PBEsol+DMFT gives trigonal TiMo₂SSe₅ [P3m1] a largest persistent d-electron local moment in the paramagnet of 0.148 Bohr magnetons, a max. instantaneous d moment of 1.824 Bohr magnetons and a quasiparticle mass enhancement of 1.127.
PBEsol+DMFT gives hexagonal MoReTe₄ [P6̄m2] a largest persistent d-electron local moment in the paramagnet of 0.115 Bohr magnetons, a max. instantaneous d moment of 1.800 Bohr magnetons and a quasiparticle mass enhancement of 1.021.
PBEsol+DMFT predicts that orthorhombic Fe₃Pd₃Mn₂ [Pmmm] (remark: not the ground state) has a largest persistent d-electron local moment in the paramagnet of 3.860 Bohr magnetons and a max. instantaneous d moment of 3.961 Bohr magnetons.
PBEsol+DMFT predicts that TiW2NiSi4 [Pm] has a largest persistent d-electron local moment in the paramagnet of 0.130 Bohr magnetons, a max. instantaneous d moment of 1.624 Bohr magnetons and a quasiparticle mass enhancement of 1.057.